Simulation summary

rev-vdW-DF2 predicts that the (001) face of molybdenum disilicide (MoSi2) (I4/mmm) (outer planes as cut: Mo/Si/Si/Mo at depths of 0.0/1.3/2.6/3.9 Å, axes: 3.2 × 3.2 × 7.9 Å) (remark: not checked against measurements) has a surface energy γ (at mid-range chemical potentials) of 4.30 J m-2, a surface energy γ (Si-poor limit) of 3.89 J m-2 and a surface energy γ (Si-rich limit) of 4.72 J m-2.
r2SCAN + T-matrix and Boltzmann transport predicts that interstitial carbon in wurtzite aluminum nitride (charge -2, no free-carrier scattering, 1e20 defects/cm³, averaged over directions) (remark: this method missed its lab check on dopants that give free carriers; the defect's scattering is probably a little low) has a LTC at room temperature with the defect modelled as massless and altering only the interatomic force constants of 148 W/(m·K).
r2SCAN+rVV10 predicts that pseudomorphic V on Ni(110) (1 monolayer) has a work function Φ of 4.08 eV, a shortest distance between the first layer and substrate Ni atoms of 2.42 Å, a first-layer Bader charge per atom of 0.69 e, an unsigned Hirshfeld spin moment per atom in the outermost layer of 1.44 μB and a top-layer εd relative to EF of 0.22 eV.
HSE06 (partly with r2SCAN force constants) + T-matrix and Boltzmann transport gives interstitial iron in periclase (magnesium oxide) (charge +2, 4 unpaired electrons, no free-carrier scattering) (remark: the same calculation in r2SCAN missed its lab check on dopants that give free carriers; the defect's scattering is probably a little low; leaves out scattering by the defect's spin or reorientation) a kL (300 K, defect conc. 1e17 cm⁻³) of 54.8 W/(m·K), a lattice thermal conductivity (LTC) with 1 × 10^18 defects/cm^3 at room temperature of 54.3 W/(m·K), a lattice thermal conductivity at room temperature for a defect concentration of 1 × 10¹⁹ cm⁻³ of 50.1 W/(m·K), a phononic thermal conductivity at room temperature with 1 × 10²⁰ defects per cubic centimeter of 31.3 W/(m·K) and a lattice thermal conductivity (LTC) with 1 × 10^21 defects/cm^3 at room temperature of 10.3 W/(m·K).
LDA predicts that monoclinic (P21/c) Hf0.5Zr0.5O2 with Ca on 3.12% of the cation sites and compensating vacancies on 1.56% of the O sites (clamped to the polar phase's (001) plane at +1% biaxial strain, in its own lowest orientation, one quasi-random Zr16Hf15CaO63 cell) (remark: not checked against measurements) has a tr(ε^S)/3 (static, relative) of 18.8, a static εzz at fixed strain, z along the film normal, the long axis along z and the twofold axis normal to z of 15.5, an average high-frequency dielectric constant ε∞ of 5.09, a lowest eigenvalue of the clamped static dielectric tensor of 15.3, a second-largest principal static permittivity at constant strain of 20.2 and a largest principal static εr at constant strain of 20.8.
binary-encounter-Bethe (BEB) theory on Hartree-Fock orbitals with an ωB97M-V threshold gives gaseous InMe(vinyl) (name: methyl(vinyl)indium) (remark: not checked against measurements) a total electron impact ionisation cross-section at 8 eV of 0.212 Å², a total electron impact ionisation cross-section at 10 eV of 0.656 Å², a total electron impact ionisation cross-section at 12 eV of 1.51 Å², a total electron impact ionisation cross-section at 15 eV of 2.90 Å², a total electron impact ionisation cross-section at 20 eV of 5.53 Å² and a total electron impact ionisation cross-section at 30 eV of 9.03 Å².
HSE06 gives hydrogen incorporated on the selenium sublattice in arsenic triselenide (As2Se3) (C2/m) (on the 4i site with 3 As neighbours at a mean 2.64 Å, with the pure elements as reservoirs) (remark: not checked against measurements) an energy of defect formation with the Fermi level at the gap centre of 0.57 eV, a stable charge state q at midgap EF of 1 e, a defect formation energy at the valence band maximum (q = +1) of 0.06 eV and a defect formation energy at the valence band maximum (q = -1) of 1.18 eV.
ωB97M-V/SMD//B3LYP-D4 with no outer waters predicts that aqueous [Sb(C6H6O7)(OH)] (distorted seesaw, singlet, ligand bound by 1 alcohol O and 2 carboxyl O, protonated at carboxyl O ×2; ligand, in any protonation state: citrate) has an E_HOMO of -10.209 eV, an E_LUMO (possibly a diffuse state) of 0.390 eV, a ΔE_solv (continuum model) of -127.5 kJ/mol and a μ of 8.15 D.
ωB97M-V//ωB97X-D3(BJ) predicts that the gas-phase dissociation SiMe2(NHtBu)⁻ → SiMe(NHtBu) + CH3⁻ (remark: not checked against measurements) has an energy of dissociation at 0 K of 2.79 eV.
PBEsol predicts that Rh7Mg4P6 (Im-3m) (r2SCAN structure) has a ρ₀λ product (constant mean free path approximation) of 28.8 ×10⁻¹⁶ Ω m².
ωB97M-V//ωB97X-D3(BJ) predicts that the gas-phase dissociative electron attachment e⁻ + GeMe3(NSi2H6) → GeMe3 + NSi2H6⁻ (remark: not checked against measurements) has a thermodynamic threshold energy at 0 K of 1.20 eV.
ωB97M-V/SMD//B3LYP-D4 gives the aqueous cleavage of the Si-Cl bond of Si(SiH3)3-Cl (a cluster model of silicon after a halogen's etch) by water (helped by NH3) (3 further explicit waters, etchant at 1 mol/L, associative path) (remark: this method missed its lab check) a ΔEel(separated reactants → reactant complex) of -38.7 kJ/mol, a ΔE_elec of the intermediate (adduct) vs. separated reactants of -49.1 kJ/mol, a TS2 electronic energy referenced to the free reactants (Si-Cl bond-breaking step involving 2 H transfers) of -39.6 kJ/mol and an electronic energy of the post-reactive complex measured from the reactants at infinite separation of -109.1 kJ/mol.
scalar-relativistic Hartree-Fock gives an isolated pair of neutral Na and Se atoms (lowest electronic state found, relative to the separate atoms) (remark: not checked against measurements) a potential energy of interaction with the atoms 0.2 Å apart of 7184.7 eV, a potential energy of interaction with the atoms 0.25 Å apart of 4551.2 eV, a potential energy of interaction with the atoms 0.3 Å apart of 2985.9 eV, a potential energy of interaction with the atoms 0.35 Å apart of 2027.9 eV, a potential energy of interaction with the atoms 0.4 Å apart of 1421.1 eV and a potential energy of interaction with the atoms 0.45 Å apart of 1028.1 eV.
r2SCAN predicts that a suspended (110)-oriented film, 0.75 nm in thickness, of cobalt disilicide (CoSi2) (Fm-3m) (4 atomic layers, with 5 O atoms/nm² adsorbed in an ordered layer on the top face) (remark: not checked against measurements) has an oxygen adsorption energy ΔE_ads per adatom (referenced to ½ O2, negative if favorable, without zero-point correction) of -3.75 eV.
PBEsol + Landauer transport predicts that the hcp Ru(0001) / about 10 Å of melt-quenched W5Si3 / hcp Ru(0001) junction (the lowest in energy of 3 small samples, listed from the bottom up, close-packed rows parallel) (remark: the same calculation in r2SCAN missed its lab check on sharp joins of pure metals; a learned potential made the glass) has a specific resistance (resistance × area) of 2.42 fΩ m², a mean electron reflection probability of 80.3 % and a Landauer conductance per unit area of 0.3316 ×10¹⁵ S/m².
scalar-relativistic LDA predicts that the isolated neutral Mn–Zr diatomic system (lowest electronic state found, relative to the separate atoms) (remark: not checked against measurements) has a potential energy of interaction with the atoms 0.6 Å apart of 915.7 eV, a potential energy of interaction with the atoms 0.7 Å apart of 520.5 eV, a potential energy of interaction with the atoms 0.8 Å apart of 287.9 eV, a potential energy of interaction with the atoms 0.9 Å apart of 161.9 eV, a potential energy of interaction with the atoms 1 Å apart of 92.14 eV and a potential energy of interaction with the atoms 1.1 Å apart of 51.84 eV.
PBE0-D3(BJ) predicts that gaseous Te(iPr)2 has a Te-C bond length (central atom to ligand) of 2.166 Å, a q(Te) of the central atom, IAO of 0.20 e and a QTAIM charge on the central Te of 0.34 e.
optB88-vdW//rev-vdW-DF2 predicts that the reaction Al(N(CH3)2)2F* → Al(N(CH3)2)2* + F* on Al-terminated γ-TiAl(110) (remark: this method puts whole depositions too far uphill) has a reaction energy for separately adsorbed reactants and products of 0.51 eV.
PBEsol predicts that Cl on O's site in a stack of orthorhombic Hf0.5Zr0.5O2 between W(001) electrodes with 6.0 more O per nm² (1.5 Å from the electrode's outer plane at interface 1, at a site bonded to 1 W + 2 Zr, 7.5×10¹³ per cm²) (remark: one site in one model; the defect moves or rebonds away from this site) has a Bader charge transfer from defect to electrode, in electrons gained by the electrode of 0.41 and a Bader partial charge of Cl of -0.68 e.
PBEsol ΔSCF on r2SCAN geometries gives the oxygen–aluminum complex (O_i–Al_Ge) in diamond-cubic germanium (Fd-3m) (at the measured lattice, charge -1, atom: Ge with 1 O at 1.76 Å and 3 Ge at 2.42 to 2.43 Å, 1.8 Å from the defect) (remark: such values missed their lab check; one k-point can split like atoms by about 0.3 eV; it made Ge-O's shifts about four times too small) a Ge 2p XPS chemical shift relative to the defect-free host of -0.10 eV.
r2SCAN+rVV10 gives the reaction C5H13O2Si* + H* → C3H8 + C2H6O2Si* at a full inhibitor layer of trimethoxy(propyl)silane (bound by Si(nPr)(OMe)3 + H* → SiC5H13O2* + CH4O; 2.3 per nm²) on monoclinic ZrO2(-111), hydroxylated (4.5 bridging OH per nm²) (1.33 nm² cell) (remark: this method missed its lab check on layers' densities and losses; other bonds change too) a reaction energy with products at infinite separation of 0.70 eV.
PBEsol predicts that the band of the N-H stretch of hydrogen-bonded NH2 bonded to two Si (the lower in wavenumber of 2 such; one mode per cell) at the reacting site after the step N-H* + MoF6 → N-MoF5* + HF on β-Si3N4(0001) with NH2 and NH coverages of 6.0 and 6.0 nm⁻² (1.5 nm² cell) (remark: the product may have lower forms) has an average length of the stretching bonds of 1.078 Å.
r2SCAN gives interstitial carbon in ordered Sc0.125Al0.875N (Cm) (an ordered alloy) a carbon Bader net charge at a total defect charge of -2 of -1.88 e.
CCSD(T)//ωB97X-D3(BJ) gives electron-impact production of I⁺ from gaseous PdI with neutral Pd and 2 free electrons in the final state (remark: not checked against measurements; includes a large, rough spin-orbit shift) a thermodynamic threshold energy at 0 K of 12.30 eV.